{"formula": "1T-HfSe2", "sg": "P-3m1", "xc": "r²SCAN+SOC", "remark": "The undoped crystal's own electrons and holes change the coefficient by 10 μV/K or more up to 10¹⁸ per cm³ at 600 K and up to 10¹⁹ at 900 K, and the second set's often at heavier doping and lower temperature too. Those values hang on the gap, and on giving electrons and holes the same relaxation time. r2SCAN usually makes a gap too narrow. HSE06 gives these bands a gap of 0.96 eV", "Seebeck tensor component Saa at 600 K without doping [uV/K]": -96, "Seebeck tensor component Saa at 900 K without doping [uV/K]": -108, "intrinsic c-axis thermopower at 600 K [uV/K]": 435, "intrinsic c-axis thermopower at 900 K [uV/K]": 363}